First-principles data

compound; space group; theory; bulk modulus [GPa]
LiAsN2; I-42d; r2SCAN+rVV10; 116
Sc3Hf2N5; I4/mmm, no. 139; r2SCAN+rVV10; 248
RbZr2SeS3; Cmcm, no. 63; r2SCAN+rVV10; 37
KCdF3; Pnma, no. 62; r2SCAN+rVV10; 58
CaFe2Sb2(PO4)5(SO4); P1, no. 1; r2SCAN+U; 64
AgAuSe; C2/m, no. 12; r2SCAN meta-GGA; 39
Pt4BeGe2Si; P2_1, no. 4; DFT (PBEsol); 182
Na3CuTe2; Ibam, no. 72; r2SCAN meta-GGA; 27